Computed values

TaRuCu<sub>2</sub>Pt<sub>2</sub> (space group #44)
functional: PBEsol
average bond length from Pt to its 6 closest atoms: 2.519 Å

PdPt<sub>3</sub>S<sub>8</sub> (space group #12)
functional: r2SCAN
average bond length from Pt to its 6 closest atoms: 2.400 Å
average bond length from Pd to its 6 closest atoms: 2.416 Å

Zr<sub>2</sub>Sn<sub>3</sub>PtSe<sub>6</sub>Te<sub>6</sub> (space group #8)
functional: rVV10
average bond length from Pt to its 6 closest atoms: 2.679 Å
average bond length from Sn to its 6 closest atoms: 2.829 Å

TiWCoPtSi<sub>4</sub> (space group #8)
functional: r2SCAN
average bond length from Pt to its 6 closest atoms: 2.508 Å
average bond length from Co to its 6 closest atoms: 2.377 Å

Pt<sub>3</sub>Zn<sub>2</sub>O<sub>8</sub> (space group #12)
functional: r2SCAN
average bond length from Pt to its 6 closest atoms: 2.027 Å

Sr<sub>4</sub>Ir<sub>2</sub>NiPtGa<sub>8</sub> (space group #8)
functional: r2SCAN
average bond length from Pt to its 6 closest atoms: 2.590 Å
average bond length from Ni to its 6 closest atoms: 2.472 Å